Calculated properties

We ran HISS on an O vacancy capturing one H in amorphous In-Sb-O (In:Sb = 5:1) (averaged over sites) (remark: a learned potential made the glass; not checked against measurements; leaves out levels buried in the valence band, so may be too shallow; some of its traps are shallow in r2SCAN, and may ionise in a larger cell) and found that its occupied defect Kohn–Sham eigenvalue relative to the CBM, charge -1 is -1.48 eV.